| Crystal | Symmetry | Case | Method | Remark | Electronic density of states near the Fermi level (within about 0.4 eV) [states/eV per atom] |
|---|---|---|---|---|---|
| AgCu5Sn2 | Pmm2 | neutral Sn vacancy (site 2 of 2), 32-atom cell | PBEsol | - | 0.295 |
| rock-salt SnP | Fm-3m | Al substituting for Sn, 1 in 16 | AM05 | - | 0.325 |
| AgTaS3 | Cmcm | P substituting for S (4-fold site), 16.7% P | PBE | doubtful | 0.250 |
| scandium monotelluride | P6_3/mmc, no. 194 | Cl dopant on a Te site (site 1 of 2), with 6.25% chlorine | PBEsol | - | 0.650 |
| Hf2CO | R-3m | S substituting for C, 25% S | PBE | - | 0.330 |
| titanium trialuminide | C2/m, no. 12 | - | LDA | - | 0.594 |
| In4GaSb5 | R3m | neutral Sb interstitial, 30-atom cell | PBE | - | 0.106 |
| PtPdSi2 | P2_1/m, no. 11 | Ge dopant on a Si site (site 1 of 2), with 25% germanium | r2SCAN | - | 0.248 |
| Ta2CN | Pmma, no. 51 | O dopant on a N site, 1/8 substitution | RPBE | - | 0.418 |
| Mo4Se3Te5 | Pm | - | r2SCAN | - | 0.310 |
| W4MoN5 | P-6m2, no. 187 | - | PBEsol | - | 0.517 |
| HfTiGe2Si2 | F222, no. 22 | Zr dopant on a Ti site, 1/6 substitution | PBE | - | 0.356 |